EuTl3 intermetallic (Pm-3m) | GGA-PBEsol | ρ(300 K): 18.0 μΩ·cm